| Crystal | Symmetry | Functional | Remark | Result |
|---|---|---|---|---|
| SnSi7C8 | P3m1 | PBE+D3 | - | direction-averaged hole mass m_h (harmonic mean) 0.621 m_e |
| Mg3S2Se | I4/mmm | PET-OMat-S (machine-learned potential) | - | formation enthalpy -1.4 eV per atom |
| Sn2CSi | P21/m | optB86b-vdW | doubtful: it includes the strain energy of another functional's geometry | formation enthalpy 0.5 eV per atom |
| Hf2FeNaO6 | Amm2 | r2SCAN meta-GGA | not the ground state; doubtful | CBM effective mass 5.03 m_e |